DFT results

Task: estimate the r2SCAN+rVV10 result for the reaction CF3COOH → O2CCF3* + H* (with the H going to the surface's N) on clean (100) surface of TiN (1.16 nm² cell).
Answer: r(H–N) for the bond formed, product structure 1.02 angstrom

Task: estimate the r2SCAN+rVV10 result for the reaction C2H5S2* → C2H4S + S* + H* at a full inhibitor layer of 1,2-ethanedithiol (bound by ethanedithiol + NH2* → C2H5S2* + NH3; 3.4 per nm²) on amorphous Si3N4 with 4.3 NH2 and 4.3 NH per nm² (1.16 nm² cell) (remark: its edge-sharing tetrahedra may be unusually reactive; one patch of a glass that a learned potential made; other bonds change too; the reference surface relaxed to a lower form; the slab has a lower form).
Answer: r(H–N) for the bond formed, product structure 1.02 angstrom